{"compound": "Er₆Al₂Ge₇", "space_group": "C2/m", "method": "r2SCAN", "density [g/cm³]": 8.37, "energy above competing phases [meV/atom]": 11, "states at Fermi level [per eV per atom]": 0.34}
{"compound": "Cu(100) contact to 1L-GaSe", "method": "r²SCAN+rVV10 with HSE06 band edges", "remark": "this method failed a lab check: a barrier's change between two contacts, against spectra", "electron barrier [eV]": 0.708, "hole barrier [eV]": 2.28}
{"compound": "film of cubic MgS(100) on orthorhombic Rb₂PtS₂(001)", "method": "r²SCAN+rVV10 with HSE06 band edges", "valence offset (film less substrate) [eV]": -3.07, "conduction offset (film less substrate) [eV]": -1.64}
{"compound": "rhombohedral MgTiO₃(011̄2) grown on cubic SiGe(110)", "method": "r²SCAN+rVV10", "work of separation [J/m²]": 1.15, "shortest distance across [Å]": 1.67, "interface dipole [eV]": -1.65}
{"compound": "copper containing dissolved platinum at 650 kelvin", "method": "r2SCAN", "free energy of segregation to grain boundaries [eV]": -0.169, "segregation energy at the deepest site [eV]": -0.396, "volume added per dissolved atom [Å³]": 4.86}
{"compound": "hexagonal LaBr₃(101̄1) grown on cubic BaSnO₃(100)", "method": "r²SCAN+rVV10", "work of separation [J/m²]": 0.525, "shortest distance across [Å]": 2.12, "interface dipole [eV]": 1.25}
{"compound": "fcc Cu(100) grown on anticotunnite Cs₂S(100)", "method": "r²SCAN+rVV10", "remark": "this method failed a lab check: work of separation", "work of separation [J/m²]": 0.356}
{"compound": "tetragonal Ba₃In₂O₆(001) grown on cubic SrS(100), coincidence cell 2", "method": "r²SCAN+rVV10", "work of separation [J/m²]": 0.553, "shortest distance across [Å]": 2.63, "interface dipole [eV]": -0.761}